compound & space group & method & density of states within about 0.2 eV of the Fermi energy [states/eV per atom] \\
\hline
Ag1 Ga1 O1 Se1 & R3m & DFT (PBE) & 0.231 \\